regular Ge-Ge bond near the GeO₂/Ge(001) interface (model 2), depth in Ge = 0.0 Å, relative to interface 1 by HISS (remark: one site in one model; shallow levels aren't counted) -> stable defect charge state q from VBM to CBM of Ge 0.00 e